DFT results

ωB97M-V//ωB97X-D3(BJ) predicts that the gas-phase dissociative electron attachment e⁻ + Ge(OMe) → Ge + OCH3⁻ (remark: not checked against measurements; an atom's spin-orbit lowering may be too small) has a reaction threshold energy from thermochemistry at 0 K of 2.16 eV. scalar-relativistic CCSD(T) gives a pair of neutral Mg and Ta atoms in vacuum (head-on impact, CM-frame energies, lowest electronic state obtained) (remark: not checked against measurements; lacks spin-orbit coupling, which matters here) a r_min at 3 eV of 2.000 angstrom, a r_min at 10 eV of 1.642 angstrom, a r_min at 30 eV of 1.320 angstrom and a r_min at 100 eV of 1.019 angstrom. LAK on r2SCAN geometries gives an In atom (neighbours O at 2.10, 2.12, 2.13, 2.15, 2.33 and 2.51 Å; nearest metal Ga at 3.09 Å; 3.2 Å from the defect) at interstitial H (charge +1; as a hydroxyl; nearest metals Ga at 2.4 Å, In at 2.6 Å, In at 2.6 Å, In at 2.9 Å and Ga at 3.2 Å) in amorphous mixed oxide of indium, gallium and zinc in the atomic proportions 4:1:1 (remark: such values missed their lab check, which had only other elements; a learned potential made the glass) a nuclear quadrupole interaction constant C_Q(¹¹⁵In) of -140 MHz and an asymmetry parameter η of the electric field gradient tensor of 0.89. B2GP-PLYP-D3(BJ)//ωB97X-D3(BJ) gives gaseous SiH(OH)2 (name: hydridodihydroxosilicon) (remark: not checked against measurements) a vertical ionisation energy (VIE) of 8.13 eV, an adiabatic IE of 6.79 eV, an EA_v of 0.34 eV, an adiabatic EA of 1.01 eV and an anion vertical detachment energy of 1.77 eV. HSE06 (relaxed in HSE06) predicts that amorphous indium zinc oxide (In:Zn = 1:3 in atomic ratio) with interstitial hydrogen (Δμ = 0 relative to ½H2, EF = CBM, sample 4 with 153 atoms) (remark: a learned potential made the glass; the activation energy is too high, to judge by measurements; the highest saddle's energy is only estimated) has a formation plus migration energy for long-range diffusion, from the lowest-energy site, charge state +1 of 0.22 eV. PBEsol ΔSCF on r2SCAN+rVV10 geometries gives an Os atom (bonded to 4 O) of gaseous osmium tetroxide (OsO4) (free gas-phase molecule) (remark: its lab check passed, but lacked some of these elements; functionals disagree widely; less sure for a transition metal in a compound) a core-level Os 4f7/2 binding-energy shift (relative to Os bonded to 10 C in gaseous OsCp2) of 8.47 eV. r2SCAN+rVV10//rev-vdW-DF2 gives CCHCHCHC(ads) → CHCHC(ads) + CHC(ads) on NiSi2(111) with Si termination (remark: not checked against measurements; the surface itself rearranges) a ΔrE for separately adsorbed species of 0.29 eV. r2SCAN+rVV10 predicts that SiCl4 adsorbed on bare Si(100), with buckled dimers (p(2×2)) (coverage 0.85 per nm², reacted: split into SiCl3 (on Si) and Cl (on Si), 1 Si-Cl bond opened) (remark: this method missed its lab check; other products may be lower) has a reactive adsorption energy from the gas (negative if exothermic) of -2.58 eV. PBEsol on rescaled r2SCAN geometries gives a free-standing 0.71 nm thick (111) film of Al3Sc [Pm-3m] (3 atomic layers, with 3.5 O atoms/nm² adsorbed in an ordered layer on the top face) a N(EF) per atom of the conductor of 0.567 states/(eV atom). r2SCAN+rVV10 gives single Zr atom on free-standing ML 1T-HfS2 with a top-bottom S vacancy pair at the shortest possible separation (landing site, 46 atoms in the sheet supercell) an E_HOMO vs. vacuum level on the side with the atom of -5.48 eV and a LUMO energy relative to the vacuum level on the atom's side of -4.90 eV. DFT (PBEsol) gives interstitial gold in cubic diamond (carbon) (in the lowest-energy configuration along its migration path) (remark: the same calculation in r2SCAN missed its lab check) a relaxation volume in charge state -1 with the Fermi level at the valence band maximum of 25.4 Å3 and a defect relaxation volume in charge state -1 at EF = E_CBM of 24.6 Å3. transition-state theory on HSE06-D3(BJ)//r2SCAN+rVV10 gives the reaction O-[C3H9Si]* + HfCp2Me2 → O-Hf(C5H5)2Me* + [C3H9Si]Me (HfCp2Me2 = bis(cyclopentadienyl)dimethylhafnium) at a full inhibitor layer of (dimethylamino)trimethylsilane (bound by SiMe3(NMe2) + H* → SiC3H9* + C2H7N; 2.8 per nm²), less one molecule per cell, on a-SiO2 with an OH site density of 4.1 sites/nm² (10 Pa gas pressure, 1.45 nm² cell) (remark: not checked against measurements; an unconfirmed saddle; one patch of a glass that a learned potential made; the separated products may be too high; the slab has a lower form; with estimated vibrations) a lg(r_net / s⁻¹) per site, competing pathways excluded, T = 150 °C of -18.0, a lg(r_net / s⁻¹) per site, competing pathways excluded, T = 250 °C of -15.1 and a lg(r_net / s⁻¹) per site, competing pathways excluded, T = 350 °C of -13.0. rev-vdW-DF2 predicts that Ir(CH3C(O)CC(CH3)O)(acac)2 adsorbed on Ir(211) (acac: acetylacetonate) has a shortest bond between an Ir atom of the adsorbate and an Ir atom of the surface of 2.53 angstrom, a smallest bond length between C of the adsorbate and Ir of the surface of 2.14 angstrom, a smallest bond length between O of the adsorbate and Ir of the surface of 2.03 angstrom, a r_max(C–C), adsorbate-internal bonds of 1.51 angstrom, a length of the longest Ir-O bond within the adsorbed species of 2.06 angstrom and a length of the longest C-O bond within the adsorbed species of 1.33 angstrom. harmonic free energies on r2SCAN+rVV10//rev-vdW-DF2 predicts that layer of Cl adatoms on the Si-terminated (110) surface of Mo5Si3 (slab cell with a surface area of 1.01 nm²) (remark: not checked against measurements; rough, and ignores reactions) has a coverage in equilibrium with 10 Pa of Cl2 at 200 °C of 9.0 per nm², a coverage in equilibrium with 10 Pa of Cl2 at 300 °C of 9.0 per nm² and a coverage in equilibrium with 10 Pa of Cl2 at 400 °C of 9.0 per nm². r2SCAN+rVV10 gives an aminated monoclinic HfO2(001) slab (bridging NH2: 3.8 nm⁻², bridging OH: 3.8 nm⁻²) with 1.9 HCl nm⁻² adsorbed (1.05 nm² slab cell) (remark: a rebuilt layer, which a real surface needn't reach; the starting surface has a lower form) a mean Bader charge per added hydrogen atom bonded to 1 N of 0.40 e and an average H-N distance for added H with 1 bonded N neighbors of 1.015 angstrom. r2SCAN + Boltzmann transport with electron-phonon scattering predicts that Zr2Mg [R-3m] (remark: this method missed its lab check) has a ρph along the a axis at 295 K of 40.0 μΩ·cm, an electron-phonon resistivity at 295 K along [001] of 215 μΩ·cm, an electron-phonon resistivity ρe-ph at 295 K (inverse of the orientationally averaged conductivity) of 54.9 μΩ·cm and a carrier mean free path of the electrons at 295 K, as the ρλ product over the electron-phonon resistivity of 3.97 nm. r2SCAN+rVV10 predicts that a surface Al atom (bonded to 6 O, and to Al of the adsorbate; 3.1 Å below the adsorbate-free surface's top heavy atom) beside the adsorbed product of the step O-H* + (O)2AlCl* → (O)3Al* + HCl (earlier: AlCl3 monomer binds at O-H and loses Cl as HCl, then the grafted group loses Cl as HCl to another O-H) on hydroxylated α-Al2O3(0001), with 15.3 bridging OH per nm² (coverage 0.73 per nm²) (remark: the product may have lower forms) has a shortest Al–O bond length of 1.87 angstrom, a maximum bond distance r_max(Al–O) of 1.92 angstrom and an Al–Al bond length to the adsorbate of 2.68 angstrom. r2SCAN+rVV10 predicts that Hf0.5Zr0.5O2 in the tetragonal P42/nmc structure with Sc replacing 6.25% of the cations and F replacing 3.12% of the anions (0 GPa, Hf15Zr15Sc2O62F2 quasirandom supercell, single configuration) (remark: the cell is held, and may deform if free) has a mean Born dynamical charge of Sc of 3.95 e, a mean Born dynamical charge of Hf of 5.28 e, a mean Born dynamical charge of Zr of 5.37 e, a mean Born dynamical charge of O of -2.65 e and a mean Born dynamical charge of F of -1.58 e. HISS gives V_Ga decorated with H near the a-Al2O3/a-InGa3Zn2O8 interface (z = 2.2 Å into amorphous InGa3Zn2O8, with z = 0 at interface 1) (remark: one site in one model; not checked against measurements) a binding energy of H relative to a free H atom (positive if bound), charge state +2 before and after binding of 5.12 eV and an energy required to remove the H atom to a free atom, with the Fermi level at the VBM of amorphous InGa3Zn2O8 of 5.12 eV. DFT (r2SCAN) predicts that platinum diffusing interstitially in tungsten disilicide (WSi2) [I4/mmm] has a magnetic moment of Pt at the transition state of 0.0 μB, a V_rel (saddle point) of 31.8 Å3, a shortest Pt-Si interatomic distance at the saddle point of 2.26 angstrom and a shortest Pt-W interatomic distance at the saddle point of 2.58 angstrom. LAK on r2SCAN geometries predicts that an O atom (bonded to 1 In and 2 Zn; 3.56 Å from the defect) at an O vacancy (charge 0; the missing O was bonded to 2 In and 2 Zn; nearest metals In at 2.0 Å, In at 2.2 Å, Zn at 2.6 Å, Zn at 3.1 Å and In at 3.7 Å) in amorphous mixed oxide of indium, gallium and zinc in the atomic proportions 2:1:2 (remark: such values missed their lab check; a learned potential made the glass; it may ionize in a larger cell) has an electric quadrupole coupling constant C_Q of the O-17 nucleus of 3.92 MHz. PBE0-D3(BJ)//ωB97X-D3(BJ) gives gaseous Y(OH) (name: hydroxoyttrium) (remark: not checked against measurements) a vertical ionisation energy (VIE) of 6.04 eV and an adiabatic IE of 5.99 eV. DFT (r2SCAN) predicts that the O-site N dopant in low-density a-InGaZnO4 (4.75 g/cc) (site: O, original bonds: O–Ga 1.86 Å, O–Ga 1.89 Å, O–In 2.23 Å) (remark: a learned potential made the glass; not checked against measurements, and a related check on crystals missed; the RPA puts such levels lower in energy; one site in one model; includes a lasting rearrangement of the glass) has a transition level (+/−) below Ec of 0.80 eV. HISS gives H_i at the SiO2/GaN interface for both polarities of GaN (3.9 Å into amorphous SiO2 from interface 2, N face (000-1) of GaN against SiO2, bonded to 1 O at charge +1 and to 1 Ga at charge -1) (remark: one site in one model; shallow levels aren't counted; probably a metastable form) a stable charge state at the VBM of GaN of 1 e and a most stable defect charge when the Fermi energy is at the bottom of the GaN conduction band of -1 e.